Computed values

LiGe2N3 (Cmc2_1), (110) slab | r2SCAN+rVV10 | electron affinity χ from a semilocal functional: 2.32 eV | ionization energy (IE) calculated with a semilocal XC functional: 5.98 eV
HfBa2O4 (I4/mmm), no spin | r²SCAN | computed band-gap energy: 3.84 eV
Fe3W3C (Fd-3m) | r²SCAN | elastic shear modulus: 132 GPa | modulus of elasticity in tension: 339 GPa
Hf3GeN (Cmcm) | GGA-PBEsol | elastic shear modulus: 101 GPa | modulus of elasticity in tension: 256 GPa
InZnPTe (R3m) | r2SCAN+rVV10 | bulk modulus: 61 GPa
strontium pyroniobate (Cmc2_1) | HSE | computed band-gap energy: 4.20 eV [observed: band gap = 4.0 eV (layered perovskite)]
bismuth zinc titanate (Cm) | r2SCAN+rVV10 | bulk modulus: 81 GPa
NiAsO3 (P1) | r2SCAN+U (remark: without LO-TO splitting) | top zone-centre optical mode: 863 cm-1
W3V4 (I4/mmm) | r²SCAN | ρ: 12.48 g/cm3 | signed distance to the hull of all other phases (positive above): 17 meV/atom | cohesive energy: 6.14 eV atom⁻¹ | electronic DOS g(EF): 1.03 per eV per atom
Hf11N12 (P-1) | r²SCAN | surface energy γ of the lowest-energy face in its most stable termination at the nitrogen-rich limit: 1.47 J/m^2 | electron work function for the energetically most favorable surface orientation and termination in the nitrogen-rich limit: 2.22 eV
Hf8Zn7SbF48 (P-1) | r²SCAN (remark: the magnetic order is undecided) | maximum magnetic moment on an individual atom: 0.18 μB | saturation magnetization: 0.01 T
DyK3As2S8 (C2/c) | r2SCAN+rVV10 | ρ: 3.06 g/cm3 | signed distance to the hull of all other phases (positive above): -2 meV/atom